First-principles data

compound, space group, system, theory, remark, result
RuTi, No. 221, "Nb dissolved, rich limits set by the pure elements or spontaneous vacancies, ignoring other compounds", RPBE on r2SCAN geometries, the same calculation in r2SCAN missed its lab check, "equilibrium activation energy of diffusion by Ti vacancies, from its most stable site (Ru-rich) 4.57 eV; equilibrium activation energy of diffusion by Ti vacancies, from its most stable site (Ti-rich) 6.84 eV"
TiSi, No. 62, "Pt dissolved, rich limits set by the pure elements or spontaneous vacancies, ignoring other compounds", PBEsol on r2SCAN geometries, the same calculation in r2SCAN missed its lab check, "equilibrium activation energy of diffusion by Ti vacancies, from its most stable site (Ti-rich) 9.16 eV; equilibrium activation energy of diffusion by Ti vacancies, from its most stable site (Si-rich) 4.52 eV"
Ti₅Si₃, No. 193, "Ir dissolved, rich limits set by the pure elements or spontaneous vacancies, ignoring other compounds", PBEsol on r2SCAN geometries, the same calculation in r2SCAN missed its lab check, "equilibrium activation energy of diffusion by Ti vacancies, from its most stable site (Ti-rich) 6.88 eV; equilibrium activation energy of diffusion by Ti vacancies, from its most stable site (Si-rich) 4.34 eV"
TiB2, P6/mmm, "dissolved Ge, rich limits set by the pure elements or spontaneous vacancies, ignoring other compounds", PBEsol on r2SCAN geometries, the same calculation in r2SCAN missed its lab check; may not be converged with the cell's size; this route is in doubt, "equilibrium activation energy of diffusion by Ti vacancies, from its most stable site (Ti-rich) 14.40 eV; equilibrium activation energy of diffusion by Ti vacancies, from its most stable site (B-rich) 6.51 eV"
TiSi₂, No. 63, "Pd dissolved, rich limits set by the pure elements or spontaneous vacancies, ignoring other compounds", PBEsol on r2SCAN geometries, the same calculation in r2SCAN missed its lab check, "equilibrium activation energy of diffusion by Ti vacancies, from its most stable site (Ti-rich) 10.83 eV; equilibrium activation energy of diffusion by Si vacancies, from its most stable site (Ti-rich) 1.48 eV; equilibrium activation energy of diffusion by Ti vacancies, from its most stable site (Si-rich) 5.79 eV; equilibrium activation energy of diffusion by Si vacancies, from its most stable site (Si-rich) 2.49 eV"